MnSi2 (space group P4/mmm), (100) surface, ending in half a plane of Si over Mn
functional: DFT (r2SCAN)
magnetic moment within the atomic spheres of the uppermost Mn atoms: 1.54 μ_B

beta-K2SO4-type Cl4CoRb2 (001), Rb-terminated, with 2 Cl beneath
functional: r2SCAN+U+rVV10
magnetic moment within the atomic spheres of the uppermost Co atoms: 2.56 μ_B

AlCu2Mn Heusler alloy (100), terminated by half a layer of Cu, with MnAl beneath
functional: DFT (r2SCAN)
magnetic moment within the atomic spheres of the uppermost Mn atoms: 3.88 μ_B

CaLa2MoO6 (space group P21/c), (10-1) surface, ending in O over O and O
functional: r2SCAN+U
magnetic moment within the atomic spheres of the uppermost Mo atoms: 0.95 μ_B

orthorhombic FeLa3O7 (001) (space group Cmcm), terminated by half a layer of LaFe, with 2 O beneath
functional: DFT (r2SCAN)
magnetic moment within the atomic spheres of the uppermost Fe atoms: 2.03 μ_B

monoclinic Mo3Si4U2 (001) (space group P2_1/c), terminated by half a layer of Mo, with 2 Si, U, Mo, U, 2 Si, 2 Mo and 2 Si beneath
functional: DFT (r2SCAN)
magnetic moment within the atomic spheres of the uppermost U atoms: 2.32 μ_B
magnetic moment within the atomic spheres of the uppermost Mo atoms: 0.20 μ_B

orthorhombic AsV (111) (space group Cmcm), terminated by half a layer of V, with As beneath
functional: DFT (r2SCAN)
magnetic moment within the atomic spheres of the uppermost V atoms: 0.43 μ_B

tetragonal As2Ba2MnO2Zn2 (101) (space group I4/mmm), terminated by half a layer of MnO, with As beneath
functional: DFT (r2SCAN)
magnetic moment within the atomic spheres of the uppermost Mn atoms: 4.02 μ_B

triclinic H10N4NiO8S2 (100) (space group P-1), terminated by O (out of SO2), with H, SO (out of SO2) and O beneath
functional: r2SCAN+U+rVV10
magnetic moment within the atomic spheres of the uppermost Ni atoms: 1.67 μ_B

AlRuO4 (space group P21/c), (010) surface, ending in 2 O over AlRu
functional: DFT (r2SCAN)
magnetic moment within the atomic spheres of the uppermost Ru atoms: 1.24 μ_B

hexagonal Nb4NiS8 (10-10) (space group P6_3/mmc), terminated by 2 Nb, with 4 S beneath
functional: DFT (r2SCAN)
magnetic moment within the atomic spheres of the uppermost Ni atoms: 1.18 μ_B

monoclinic CaO8V4 (010) (space group Cm), CaO8V4-terminated, with CaO8V4 beneath
functional: DFT (r2SCAN)
magnetic moment within the atomic spheres of the uppermost V atoms: 0.66 μ_B